Simulation summary

At the PBEsol on HSE06 geometries level, cobalt replacing silicon in beta-CSi (3C polytype, charge -2, spin 3/2, about Td symmetry, nucleus: C with 4 Si at 1.88 to 1.89 Å, 5.66 Å from the atom with the most spin, mean of 4 alike) shows an isotropic ¹³C hyperfine coupling constant of 2.56 MHz, a dipolar part of the ¹³C hyperfine interaction, (A∥ − A_iso)/2 of 0.06 MHz and a spin density integrated over the atom's Voronoi cell of 0.003 electrons.